Simulation summary

We ran r2SCAN+rVV10 on monoclinic P21/c HfO2 co-doped with Y (3.12%) and Ta (3.12%) on the cation sublattice (stress-free, one quasi-random Hf30YTaO64 cell) and found that its effective coordination number of O is 3.4 and its mean bond length of O is 2.126 Å.
We ran r2SCAN on r2SCAN+rVV10 geometries on a free-standing (112) film of 5 cation layers cut from tetragonal (P42/nmc) HfO2 (indexed on a 3.6 × 3.6 × 5.2 Å cell, bare, held to its symmetry) (remark: not checked against measurements; keeps its phase only while its symmetry is held) and found that its surface energy (mean of both faces) is 1.90 J/m2, its energy relative to the bulk monoclinic (P21/c) phase is 1010.8 meV per cation and its magnitude of the difference between its faces' vacuum levels is 0.00 eV.
We ran r2SCAN molecular dynamics on one impact of a neutral 15 eV Ar atom on F-terminated Si(100)-(2×1) (one F per dimer atom) (incident along the normal, on a line that passes 1.31 Å from Si 2.5 Å below the top and 0.63 Å from Si 3.9 Å below the top, slab at 0 K) (remark: one trajectory, not a mean) and found that its greatest depth of the Ar (below the host's highest atom, negative above it) is 1.84 Å, its closest approach of the projectile to any F atom is 2.12 Å, its closest approach of the projectile to any Si atom is 1.97 Å, its greatest recoil energy of any of the slab's Si atoms is 1.70 eV and its greatest recoil energy of any of the slab's F atoms is 1.01 eV.
When the gas-phase dissociative electron attachment e⁻ + In(C5Me5) → In + C5Me5⁻ is calculated with PBE0-D3(BJ)//ωB97X-D3(BJ) (remark: not checked against measurements), the thermochemical threshold energy at 0 K is 1.56 eV.
We ran RPBE//r2SCAN+rVV10 on the reaction SiH2Cl2(g) → SiH2Cl* + Cl* (dissociative adsorption) at the two atoms of one dimer (bare Si and bare Si) on otherwise hydrogen-terminated silicon (001)-(2×1) with one germanium atom in the nearest equivalent top site not bonded to the reaction site (2.36 nm² cell) (remark: not checked against measurements) and found that its adsorption energy before reaction (negative if bound) is 0.13 eV and its reaction energy (from the separated reactants to the product) is -1.61 eV.
We ran a mean-field microkinetic model on RPBE//rev-vdW-DF2 (worse than guessing on published processes) on thermal ALD of Ru on Ru(10-15) from Ru(CH2CHCHCH2)(PhEt), then H2 (doses: 10 Pa for 2 s then 100 Pa for 10 s, with 5 s purges, PhEt: ethylbenzene) (remark: this model missed its lab check; every site acts as a step edge in the model; the precursor already loosens a ligand as it lands; the model has no sink for the precursor's carbon, so any that stays limits growth) and found that its lowest temperature of the ALD window (scanned from 50 to 400 °C) is 200 °C.
When one Ir atom on a substrate-free 1T-PtSe2 single layer with an isolated Se vacancy in the upper atomic plane of Se (where it lands from below) is calculated with r2SCAN+rVV10, the Bader charge of Ir is 0.05 e and the shortest Ir-Se distance is 2.43 Å.
When an O atom (bonded to 2 In and 2 Ga; 3.66 Å from the defect) at an O vacancy holding one H (charge +1; as H on metal; the missing O was bonded to 1 In, 2 Ga and 1 Zn; nearest metals Ga at 1.8 Å, In at 2.0 Å, Ga at 2.5 Å, Zn at 2.6 Å and Ga at 3.7 Å) in amorphous In-Ga-Zn-O (In:Ga:Zn = 1:2:1) is calculated with r²SCAN (remark: such values missed their lab check; a learned potential made the glass), the quadrupole coupling C_Q of ¹⁷O is 2.27 MHz and the field-gradient asymmetry η is 0.86.
We ran PBE0-D3(BJ)//ωB97X-D3(BJ) (ωB97X-V for some structures) on the exit-channel complex of the gas-phase MoOF4 + AlCl3 → MoOClF3 + AlCl2F ligand exchange (singlet) (remark: not checked against measurements) and found that its enthalpy at 298 K relative to the separated reactants is -125.0 kJ/mol.
When the reactant complex of the gas-phase abstraction TiCpCl3 + SiH3 → TiCpCl2 + SiH3Cl (doublet) is calculated with ωB97M-V//ωB97X-D3(BJ) (remark: not checked against measurements), the enthalpy at 298 K relative to the separated reactants is -5.7 kJ/mol.
When C-site H in 3C-SiC (F-43m, no. 216) (neutral, 1 unpaired electron, H relaxed off the site) is calculated with r2SCAN + T-matrix and Boltzmann transport (remark: this method missed its lab check; leaves out scattering by the defect's spin or reorientation; may not be converged in the phonon mesh; rough, as it's largely extrapolated to long waves), the lattice thermal conductivity at 300 K (1e21 defects/cm³) is 69.4 W/(m K).
When the Al–S complex (Al_Si–S_O) in alpha-quartz SiO2 (P3_221, no. 154) (charge -1, atom: S with 1 Si at 2.03 Å and 1 Al at 2.21 Å, part of the defect) is calculated with r²SCAN, the Bader charge of S (ground state) is -1.44 e.
We ran LAK on r2SCAN geometries on an O atom (bonded to 2 In, 1 Ga and 1 Zn at 1.90 to 2.26 Å) in amorphous InGaZnO4 of low density (5.53 g/cm³) (defect-free, quenched sample 7) (remark: such values missed their lab check; a learned potential made the glass) and found that its quadrupole coupling C_Q of ¹⁷O is 3.44 MHz.
We ran HSE06 on r2SCAN+rVV10 geometries on a free-standing (011) slab of polar orthorhombic (Pca21) Hf0.5Zr0.5O2 with 8 cation layers (polar axis c, Hf and Zr in alternate planes, with 1 × (O replaced by NH) on each face per 37 Å² cell, faces named by its polarization as cut) (remark: not checked against measurements; the film left that phase as it relaxed, and what it became depends on the search) and found that its excess energy per surface area (mean of both faces, relative to the crystal and free NH3 and H2O at 0 K) is 1.731 J/m² and its energy relative to the bulk monoclinic (P21/c) phase and free NH3 and H2O at 0 K is 572.7 meV per cation.
We ran HSE06 ΔSCF on r2SCAN+rVV10 geometries on an F atom (in a molecule with no bond to the surface; bonded to S; F-S 1.57 Å) of intact adsorbed SF4 on amorphous Al2O3 bearing 7.2 OH groups per square nanometer (coverage 0.90 per nm²) (remark: its lab check passed, but had no case like this; one small patch, and a learned potential made the glass; the surface is metastable, as it has a lower form; partly dissociated, with a bond stretched by over 18%; at best metastable, as a reacted form is lower; less sure, as electrons probably drifted into a level that the hole pulls down) and found that its core-level F 1s binding energy (from the vacuum level of the adsorbate-free surface, calibrated to one measured line) is 694.15 eV.
When bis(ethylbenzene)molybdenum adsorbed on a full inhibitor layer of bis(dimethylamino)dimethylsilane (bound by SiMe2(NMe2)2 → SiC4H12N* + C2H6N*; 1.1 per nm²) on clean (100)-oriented TiN surface (1.78 nm² cell) is calculated with r2SCAN+rVV10, the shortest distance from the molecule's H to the surface's Ti is 3.08 Å, the height of the precursor's Mo above the undisturbed layer's top heavy atom is 2.9 Å and the net Bader charge of the adsorbed molecule is -0.01 e.
We ran LAK on r2SCAN geometries on a Ga atom (with a share of the trapped electrons; neighbours O at 1.89, 1.90 and 1.93 Å; nearest metal In at 2.61 Å; 1.55 Å from the defect) at an O vacancy (charge 0; the missing O was bonded to 1 In and 2 Ga; nearest metals In at 1.1 Å, Ga at 1.5 Å, Ga at 3.2 Å, Ga at 3.3 Å and Ga at 3.4 Å) in amorphous In-Ga-Zn-O (In:Ga:Zn = 1:4:1) (remark: such values missed their lab check; a learned potential made the glass; includes a lasting rearrangement of the glass) and found that its quadrupole coupling C_Q of ⁷¹Ga is -13.0 MHz and its field-gradient asymmetry η is 0.24.
When an adlayer of HCOO on Mo(321) (1.11 nm² cell) is calculated with optB88-vdW//rev-vdW-DF2, the mean formation energy per adsorbate (10.8 per nm², against H2O(g), CH4(g) and H2(g)) is 0.51 eV and the mean formation energy per adsorbate (11.7 per nm², against H2O(g), CH4(g) and H2(g)) is 0.66 eV.
We ran r2SCAN + T-matrix and Boltzmann transport on In-site Au in cubic InP (F-43m, no. 216) (neutral, 2 unpaired electrons, 1e20 defects/cm³) (remark: this method missed its lab check; leaves out scattering by the defect's spin or reorientation; sensitive to a small gap between the defect's levels) and found that its lattice thermal conductivity at 200 K is 15.9 W/(m K), its lattice thermal conductivity at 400 K is 10.8 W/(m K) and its lattice thermal conductivity at 600 K is 8.20 W/(m K).
When an O atom (bonded to 3 Ga; 2.63 Å from the defect) at an O vacancy holding one H (charge +1; as H on metal; the missing O was bonded to 1 In and 2 Ga; nearest metals Ga at 2.0 Å, In at 2.0 Å, Ga at 2.4 Å, Ga at 3.5 Å and Zn at 3.5 Å) in amorphous In-Ga-Zn-O (In:Ga:Zn = 2:3:1) is calculated with r²SCAN (remark: not checked against measurements; a learned potential made the glass; without the cell's charged background, about 0.2 eV higher per unit of positive charge; with the core hole its sign may differ), the initial-state O 1s binding-energy shift (relative to its element's mean in the defect-free film) is -0.46 eV and the initial-state O 1s binding-energy shift (relative to the same atom without the defect) is 0.26 eV.
When the gas-phase reaction between SiHCl3 and CH3 yielding SiHCl2 and CH3Cl by abstraction is calculated with transition-state theory with Eckart tunneling on ωB97M-V//ωB97X-D3(BJ), the log10 of the reaction probability per collision (100 °C, high-pressure limit) is -22.6, the log10 of the reaction probability per collision (200 °C, high-pressure limit) is -18.5, the log10 of the reaction probability per collision (300 °C, high-pressure limit) is -15.9 and the log10 of the reaction probability per collision (400 °C, high-pressure limit) is -14.0.
When α-PbO2-type TiO2 with 2 B substituted for Ti and 1 O vacancy per 8 formula units (lowest arrangement found, stress-free, space group P1) is calculated with r2SCAN+rVV10 (remark: not checked against measurements; the α-PbO2-type cell is probably only metastable; the α-PbO2-type cell is partly reconstructed; the α-PbO2-type cell's phonons weren't tested), the mean bond length of Ti is 1.919 Å, the effective coordination number of Ti is 5.2, the mean bond length of B is 1.426 Å and the effective coordination number of B is 3.4.
We ran PBEsol ΔSCF on r2SCAN+rVV10 geometries on an S atom (bonded to H and C, and to Ir of the surface) of intact adsorbed MeSH on adsorbate-free Ir (111) facet (coverage 0.98 per nm²) (remark: its lab check passed, but had no case like this) and found that its core-level S 2p3/2 binding energy (from the Fermi level, calibrated to one measured line) is 163.67 eV.
We ran LC-ωPBE-D3(BJ)/SMD//B3LYP-D4 with no outer waters and a literature proton hydration energy on the acid ionization of [Ru(C3H4N2)(H2O)5]³⁺ in water to H⁺ and the conjugate base [Ru(C3H4N2)(OH)(H2O)4]²⁺ (ligand, in any protonation state: pyrazole) (remark: the same calculation in ωB97M-V/SMD missed its lab check; the method's mean absolute error on like measurements is 4.1 log units) and found that its pKa at 25 °C is -2.8.